First-principles data

rhombohedral PtNi3Si4 in R3, rhombohedral, Si-site Ge (next to 6 Ni, 1 Pt and 6 Si), 6.25% Ge-doped
functional: DFT (LDA)
lattice constant a: 6.507 angstrom
length of lattice vector c: 7.807 angstrom
average of the 13 shortest interatomic distances from the doping site: 2.693 angstrom
volume change per atom: 0.814 %

orthorhombic ordered Sn0.75Si0.125Ge0.125O2 in Pmmm, orthorhombic
functional: MACE-MPA-0 (machine-learned potential)
compression modulus: 184 GPa